Formula & Space group & System & Theory & Remark & Result \\
\hline
amorphous InZnO_x (In/Zn = 1/5) & - & O atom (bonded to 1 In and 3 Zn; 3.33 Å from the defect) at interstitial H (charge -1; as a hydroxyl; nearest metals Zn at 2.3 Å, Zn at 2.3 Å, Zn at 2.6 Å, Zn at 2.7 Å and Zn at 2.9 Å) & HSE06 on r2SCAN geometries & such values missed their lab check; a learned potential made the glass; it may ionize in a larger cell; metals trap two of the electrons, and in HSE06 such forms are almost never as stable as charge +1 & oxygen-17 quadrupolar coupling C_Q 2.85 MHz \\
the reaction SiH2N(CH3)2* → N(CH3)2* + SiH2* on Si-terminated C54-TiSi2(111) & - & - & RPBE//rev-vdW-DF2 & not checked against measurements & reaction energy at infinite separation of the adsorbed species 0.37 eV \\
D022 Al3Hf & I4/mmm & relaxed using the r2SCAN functional & HSE06 + Boltzmann transport with a constant mean free path & the same calculation in r2SCAN missed its lab check; a component's sign depends on the scattering that is assumed & ordinary R_H at 295 K (H ∥ a, low-field limit, negative if electron-like) 2.26 ×10⁻¹⁰ m³/C; ordinary part of the weak-field Hall coefficient at 295 K for H//c (R_H < 0 if electron-like) 2.62 ×10⁻¹⁰ m³/C; orientationally averaged weak-field ordinary Hall coefficient at 295 K 2.38 ×10⁻¹⁰ m³/C \\
gas-phase reaction Al(nPr)Cl2 → AlHCl2 + propene & - & - & ωB97M-V//PBE0-D3(BJ) & this method missed its lab check & one-step enthalpic barrier at 298 K 135.9 kJ mol⁻¹; Gibbs free energy of activation at 298 K and 1 bar (one step) 141 kJ mol⁻¹; Gibbs free energy of activation at 500 K and 1 bar (one step) 144 kJ mol⁻¹; Gibbs free energy of activation at 700 K and 1 bar (one step) 146 kJ mol⁻¹ \\
amorphous 1:1:2 indium-gallium-zinc oxide & - & O atom (of a hydroxyl; neighbours Zn at 1.91 Å (which has 4 O), Zn at 2.05 Å (5 O); H at 0.966 Å; 0.97 Å from the defect) at interstitial H (charge -1; as a hydroxyl; nearest metals Zn at 2.5 Å, Zn at 2.6 Å, Ga at 2.9 Å, In at 3.4 Å and Ga at 3.5 Å) & HSE06 ΔSCF on r2SCAN geometries & a learned potential made the glass; metals trap two of the electrons, and in HSE06 such forms are almost never as stable as charge +1; without the cell's charged background, about 0.2 eV higher per unit of positive charge & O 1s core-level shift (CLS) from the mean O binding energy in the pristine film 1.37 eV \\
SiGe & F-43m & Ge primary knock-on atom (PKA), PKA bonded to 4 Si, 144-atom supercell, T = 0 K, recoil about 3° off [-1-1-1] and 3° from the direction to a bonded neighbor, impact parameter 0.1 Å with the Si atom 2.4 Å ahead, single trajectory at a PKA energy of 11.9 eV & r2SCAN molecular dynamics & - & kinetic energy of the primary knock-on atom at 7.07 fs 10.49 eV; kinetic energy of the primary knock-on atom at 9.2 fs 9.36 eV; kinetic energy of the primary knock-on atom at 13.92 fs 5.98 eV; kinetic energy of the primary knock-on atom at 19.23 fs 2.75 eV; kinetic energy of the primary knock-on atom at 26.51 fs 1.00 eV; kinetic energy of the primary knock-on atom at 40.28 fs 0.31 eV \\
gas-phase reaction WOBr4 → WBr4 + O & - & - & optB88-vdW//PBE0-D3(BJ) & not checked against measurements & molar enthalpy of reaction at 298 K 636.0 kJ mol⁻¹ \\
wurtzite GaN & P63mc & Sc on Ga's site, neutral, 1e20 defects/cm³, averaged over directions & r2SCAN + T-matrix and Boltzmann transport & this method missed its lab check & lattice contribution to the thermal conductivity at 200 K 259 W m⁻¹ K⁻¹; lattice contribution to the thermal conductivity at 400 K 132 W m⁻¹ K⁻¹; lattice contribution to the thermal conductivity at 600 K 88.8 W m⁻¹ K⁻¹ \\
elementary step Ta(CH3)F4(ads) + H(ads) → TaF4(ads) + CH4(ads) on the Al-terminated (110) surface of Al3Ta & - & - & optB88-vdW//rev-vdW-DF2 & the same calculation in rev-vdW-DF2 missed its lab check; a lower minimum lies just before the saddle & barrier height from the separately adsorbed reactants 0.54 eV \\
amorphous 1:1:4 indium-gallium-zinc oxide & - & O atom (neighbours Ga at 1.90 Å (which has 4 O), Zn at 1.94 Å (4 O), Zn at 1.98 Å (3 O), Zn at 2.06 Å (4 O); 3.45 Å from the defect) at an O vacancy (charge 0; the missing O was bonded to 4 Zn; nearest metals Zn at 1.5 Å, Zn at 1.8 Å, Zn at 1.9 Å, Zn at 2.8 Å and Zn at 3.3 Å) & LAK with a full core hole on r2SCAN geometries & such values missed their lab check; a learned potential made the glass & ΔE_onset (O K-edge XAS, relative to the same atom without the defect) 0.29 eV; ΔE_centroid (O K-edge XAS, relative to the same atom without the defect) 0.02 eV \\
gaseous Hf(NMe2)2(OEt)⁺ & - & singlet, cation of: bis(dimethylamido)(ethoxo)hafnium & ωB97X-D3(BJ) & - & charge on the Hf atom from Hirshfeld population analysis (HPA) 1.02 e; lowest charge on any dimethylamino ligand from Hirshfeld population analysis 0.01 e; most positive Hirshfeld partial charge on a single N(CH3)2 ligand 0.05 e; Hirshfeld partial charge of the ethoxo group -0.08 e \\
amorphous InGaZnO4 of low density (5.24 g/cm³) & - & O atom (bonded to 2 Ga and 1 Zn at 1.81 to 1.96 Å), defect-free, quenched sample 6 & r2SCAN meta-GGA & such values missed their lab check; a learned potential made the glass & oxygen-17 quadrupolar coupling C_Q 5.49 MHz; asymmetry parameter η of the electric field gradient tensor 0.34 \\
zinc-blende GaP & F-43m & interstitial Si & HSE06 hybrid DFT & a lower state may be missing; the guest may have taken a host atom's site; this method missed its lab check & transition level (2+/0) above E_v 1.21 eV; transition level (2+/0) below E_c 1.05 eV \\
gaseous W(CO)2(N2) & - & name: dicarbonyl(dinitrogen)tungsten & r2SCAN-D4//ωB97X-D3(BJ) & - & relative electronic energy of the triplet (singlet = 0) 0.42 eV \\
aqueous [Ca(H3SiO4)(H2O)6]⁺ & - & pentagonal bipyramidal, singlet, ligand bound by 1 O, protonated at O ×3; ligand, in any protonation state: silicate & ωB97M-V/SMD//B3LYP-D4 with no outer waters & - & Wiberg bond order of the Ca–O bond to the ligand 0.06; smallest WBI between Ca and a coordinated water molecule 0.04; highest WBI among the Ca–H2O bonds 0.07 \\
the intrinsic stacking fault on (111) in a random fcc Cu0.917Si0.083 alloy & - & without segregation & r2SCAN meta-GGA & rough & normal displacement across the fault (positive for expansion) 0.01 Å \\